DFT results

We ran an optimally tuned hybrid (PBE-based, with a spin-orbit correction) on triclinic BaPbSiO3(SeO3) in P1 and found that its min. direct gap minus Eg (optimally tuned hybrid DFT) is 0.29 eV.

When monoclinic As3POS5 in Cm is calculated with r2SCAN meta-GGA, the heat of formation is -0.42 eV per atom.

We ran r2SCAN meta-GGA on Mn2ZnP2 in P42/nmc and found that its maximum atomic magnetic moment μ_max is 3.71 μB and its volume magnetization μ0M is 0.00 T.

We ran HSEsol on monoclinic KAuS2 in C2/c and found that its calculated VBM–CBM gap is 2.42 eV.

When tetragonal Rb2SiBrF5 in P4/nmm is calculated with DD-r2SCANH with spin-orbit coupling, the calculated VBM–CBM gap is 8.74 eV.

We ran r2SCAN+rVV10 on trigonal CsAgRu2O6 in P-31m and found that its crystal density is 5.35 g cm⁻³ and its cohesion energy is 4.48 eV per atom.

We ran DFT (PBE) on orthorhombic Ca2AuBi in Cmcm and found that its volume per atom is 28.2 Å^3/atom.

We ran r2SCAN meta-GGA on triclinic BaAgF6 in P-1 and found that its calculated VBM–CBM gap is 0.72 eV.

When CrMn3Sb4 in P2/m is calculated with r2SCAN meta-GGA, the net spin moment is 1.83 μ_B/atom.

When orthorhombic TaVB2 in Amm2 (no spin) is calculated with r2SCAN meta-GGA, the volume per atom is 10.2 Å^3/atom.

We ran r2SCAN meta-GGA on cubic ScNi4Zn in F-43m and found that its crystal density is 7.66 g cm⁻³, its formation energy ΔEcp relative to the most competing phases is -31 meV/atom, its cohesion energy is 4.40 eV per atom and its total density of states (TDOS) at EF is 0.59 per eV per atom.

When rhombohedral MnFe2TiO6 in R3 is calculated with r2SCAN+U, the calculated minimum direct band gap is 1.95 eV.

We ran DFT (PBE) on hexagonal Ta2V3B10 in P6/mmm and found that its volume per atom is 8.4 Å^3/atom.

When hexagonal BaPdS3 in P6_3/mmc is calculated with optB86b-vdW, the volume per atom is 22.6 Å^3/atom.

We ran r2SCAN+U on monoclinic MnVO4 in Cm and found that its net spin moment is 0.67 μ_B/atom.

When rhombohedral ZrCo2Be in R-3m (no spin) is calculated with DFT (PBE), the heat of formation is -0.17 eV per atom.

When monoclinic Lu2MgSe4 in C2/m is calculated with r2SCAN+rVV10, the shear modulus is 35.6 GPa and the E is 87.4 GPa.

When hexagonal YAgPb in P-62m is calculated with HSE06 hybrid DFT, the calculated VBM–CBM gap is 0.00 eV.

When orthorhombic LiOH·2H2O in Ama2 is calculated with r2SCAN+rVV10, the calculated minimum direct band gap is 5.29 eV.

When monoclinic RbCaO3(O2)2 in Pm is calculated with r2SCAN meta-GGA, the heat of formation is -0.96 eV per atom.

We ran r2SCAN+U on tetragonal Cs2MgCrF6 in P4/mmm and found that its heat of formation is -3.15 eV per atom.

When KMgInSb2 in I-4m2 is calculated with r2SCAN meta-GGA, the ε_elec from r2SCAN is 9.75.

We ran r2SCAN+U on rhombohedral Ag3V2F14 in R-3m and found that its heat of formation is -2.25 eV per atom.

When tetragonal LiPrTiO4 in P4/nmm is calculated with r2SCAN meta-GGA (remark: 4f moments left out), the net spin moment is 0.00 μ_B/atom.

In experiments on FeTiO3 (R-3), the ordered moment is 4 μB (for Fe, approximate, neutron diffraction). When triclinic FeTiO3 in P-1 is calculated with r2SCAN+U+rVV10, the maximum atomic magnetic moment μ_max is 3.41 μB, the volume magnetization μ0M is 0.00 T and the energetic preference for ferromagnetism over the lowest-lying alternative ordering is -3 meV per magnetic atom.

When trigonal Ba(IO3)2 in P-3 is calculated with HSE06 hybrid DFT, the calculated VBM–CBM gap is 5.30 eV.

When Rb3TaTe4 in I-43m is calculated with r2SCAN meta-GGA, the crystal density is 4.51 g cm⁻³ and the cohesion energy is 3.38 eV per atom.

We ran DFT (PBE) on K2SrTa2O7 in I4/mmm and found that its net spin moment is 0.00 μ_B/atom.

We ran r2SCAN meta-GGA on trigonal NaCrTe2 in P-3m1 and found that its heat of formation is -0.77 eV per atom.

When tetragonal ThSb2 in P4/nmm is calculated with r2SCAN meta-GGA, the bulk modulus is 77 GPa.

We ran rev-vdW-DF2 on PbFCl-type CaBrF in P4/nmm and found that its calculated monolayer Eg,dir − Eg is 0.06 eV, its isolated-layer ionization energy IE (work function if metallic) is 7.66 eV, its work function difference ΔΦ between the two faces of a free-standing layer is 0.00 eV, its calculated ΔEg (free-standing 1L − bulk) is 0.17 eV and its 2D magnetization M2D of a freestanding layer is 0 μB per nm².

We ran evGW0 from r2SCAN on hexagonal K5NaP2 in P-6m2 and found that its minimum direct band gap (evGW0) is 1.30 eV.